* P_Cu at the metastable Σ5 (310)[001] STGB in θ-CuAl2, solute at the most compressed Cu site of the GB, 1 atom per 0.91 nm²: r2SCAN (remark: not checked against measurements) segregation energy relative to a substitutional site in bulk CuAl2 (negative = favorable segregation) -0.15 eV
* ZnInGaO4 in R3m, Gd_In center: DD-RSH-CAM (remark: not converged with the cell's size; the carriers may be the host's own; a charge may not be stable) zero-phonon energy for electron capture at a centre of charge +1 3.35 eV, relaxation energy for electron capture in charge state +1 1.33 eV, average vibrational quantum for electron capture by a centre of charge +1 40 meV, HR factor S, lower limit (e⁻ capture, charge state +1) 33.0, classical energy barrier to non-radiative electron capture by the defect in charge state +1 0.77 eV, emission peak energy for radiative electron capture in charge state +1 2.02 eV
* fluorosilicate glass (SiOF) with 7% F (modelled as Si36F8O68), one HCl molecule, at one cell's bottleneck, in a ring of 11 Si and 11 O atoms, centred 1.74 Å from the nearest atom of the undisturbed glass, closest contact H to O 1.82 Å: rev-vdW-DF2 on r²SCAN+rVV10 geometries (remark: not checked against measurements; the glass is a bond-switching model) activation energy for permeation, from the gas phase to the top of the easiest path through the glass 1.11 eV, bottleneck energy of the easiest diffusion path through the glass, relative to the most stable site 1.47 eV
* the gas-phase reaction Ge(OiPr)4 + H2O → Ge(OH)(OiPr)3 + iPrOH: PBE0-D3(BJ) (remark: not checked against measurements; the barrier from the reactants' complex may be much higher) one-step enthalpic barrier at 298 K, measured from the isolated reactants 49.4 kJ/mol, single-step activation entropy from isolated reactants at T = 298 K, p = 1 bar -167 J/(mol K)
* isolated slab with 5 metal-atom layers built from bulk ferroelectric Pca21 Hf0.5Zr0.5O2 in the (111) orientation, polar axis c, Hf and Zr in alternate planes, with 1 × (O²⁻ added on the positive face and O²⁻ taken off on the negative face) per 45 Å² cell: r²SCAN+rVV10 (remark: not checked against measurements; it may have no barrier to the lower form; only metastable) mean M–(μ_2-O) bond distance on the face with negative bound charge 2.00 Å, average partial charge (Bader) of O with cation coordination number 2 at the negative polar surface -1.31 e, mean M–(μ_3-O) bond distance on the face with negative bound charge 2.19 Å, average partial charge (Bader) of O with cation coordination number 3 at the negative polar surface -1.35 e, mean M–(μ_4-O) bond distance on the face with negative bound charge 2.19 Å, average partial charge (Bader) of O with cation coordination number 4 at the negative polar surface -1.36 e
* amorphous phase of Si4O5N2, one CH4 molecule, in the ring of 6 Si, 1 N and 5 O forming one cell's limiting constriction, whose centre lies 2.07 Å from the nearest atom of the undistorted network, shortest contact 1.82 Å for H···O: r²SCAN+rVV10 (remark: not checked against measurements; a learned potential made the glass) activation energy for permeation, from the gas phase to the top of the easiest path through the glass 3.33 eV, bottleneck energy of the easiest diffusion path through the glass, relative to the most stable site 3.34 eV, ΔZPE (permeation barrier) 0.19 eV
* t-HfO2:Mg (P42/nmc) with 3.12% Mg on the cation sublattice and 1.56% charge-compensating V_O on the O sublattice, fully relaxed, single Hf31MgO63 SQS: r²SCAN+rVV10 (remark: the tetragonal cell is distorted, and is tetragonal only on average; the cell is held, and may deform if free) effective frequency of the polar lattice vibrations 155 1/cm
* isolated ruthenium adatom on TiN(111) with NH groups filling all nitrogen sites of the next growth layer: RPBE (remark: the same calculation in r2SCAN+rVV10 missed its lab check on metal adatoms; the adatom is metastable, as it's lower once it enters or rearranges the surface; it has partly or wholly broken a bond of the surface; an idealized termination) adsorption energy relative to the free atom (negative = bound) -3.064 eV
* gaseous CrH, name: chromium monohydride: ωB97M-V//ωB97X-D3(BJ) (remark: a ground state's spin is unsure; spin-contaminated) Cr(4s) character of the attached electron's orbital at the anion's equilibrium geometry 63 %, H(1s) character of the attached electron's orbital at the anion's equilibrium geometry 12 %, fraction of the relaxed anion's excess-electron orbital outside the occupied free-atom shells 23 %, root-mean-square radius of the excess electron's orbital at the optimized anion geometry 2.9 Å
* rutile TiO2 with 2 In for Ti and 1 O vacancy in 12 formula units, lowest arrangement found, stress-free, space group Pm: PBEsol (remark: not checked against measurements; the rutile cell can't hold a distortion that may lower it) lowest Γ-point optical phonon frequency (35-atom cell, no LO-TO splitting) 71 1/cm, maximum optical phonon frequency at Γ (35-atom cell, LO–TO splitting neglected) 832 1/cm
* Si0.5Ge0.5(100)-(2×1), with one H on each dimer atom, band of the rock of CH3 bonded to Si (the highest in wavenumber of 3 such; 3 modes per cell) at the reacting site after the step Si-H* + SiMe3(NMe2) → Si-SiMe3* + HNMe2, 1.2 nm² cell: PBEsol (remark: not checked against measurements; one random arrangement of the alloy; the product may have lower forms) IR intensity per cell from the dynamic dipole normal to the surface 73 km/mol
* reaction SiCl* + H* → HCl* + Si* on Mo/Si-terminated tetragonal MoSi2(110): rev-vdW-DF2 (remark: not checked against measurements) surface reaction energy ΔE, each adsorbate in its own cell 0.75 eV